We ran r2SCAN meta-GGA on Ga3Ba5 in No. 140 and found that its total magnetic moment per atom is 0.10 μB/atom.